formula; symmetry; theory; remark; result; lab value
Cs2Ge3I8; C2/m, #12; r2SCAN+rVV10; -; volume 45 Å³/atom; -
La2O2(CO3); Ama2; r2SCAN meta-GGA; -; "hole mass (along c) 1.6 m_e; hole mass (along b) 2.1 m_e; hole mass (along a) 22 m_e"; -
KTlPb2Cl8; P2/m, #10; r2SCAN meta-GGA; -; r2SCAN gap without the coupling 1.71 eV; -
VB3; C2/m, #12; r2SCAN meta-GGA; -; energy of formation -0.5 eV/atom; -
YNi2Zn; Pmma, #51; r2SCAN meta-GGA; -; "elastic constant (C44) 64.3 GPa; elastic constant (C55) 21.4 GPa; elastic constant (C66) 70.7 GPa"; -
HfZrSbP; P63mc, #186; r2SCAN meta-GGA; metallic, and in good metals electrons carry most of the heat; "bulk over shear modulus 1.68; longitudinal sound speed 5.16 km/s; transverse sound speed 2.97 km/s; mean sound speed 3.30 km/s; Debye temperature 357 K; minimum lattice thermal conductivity 0.81 W/(m K)"; -
monoclinic potassium dihydrogen phosphate; P21, #4; r2SCAN meta-GGA; -; energy of formation -2.0 eV/atom; KH2PO4 (I-42d): formation enthalpy = -2.0318 eV/atom (298 K)
BaCaSn6; P-6m2, #187; r2SCAN meta-GGA; -; energy of formation -0.4 eV/atom; -